Simulation summary

## rhombohedral Cs₈Ga₁₁ in R3̄c, #167
r2SCAN meta-GGA results
Ga–Ga nearest-neighbor distance: 2.62 angstrom
nearest-neighbour bond length d(Cs–Ga): 3.71 angstrom

## rhombohedral Y₈Ge₃Se₄S in R3̄m, #166
r2SCAN meta-GGA results
nearest-neighbour bond length d(Y–Ge): 2.83 angstrom
nearest-neighbour bond length d(Y–S): 2.86 angstrom
nearest-neighbour bond length d(Y–Se): 2.94 angstrom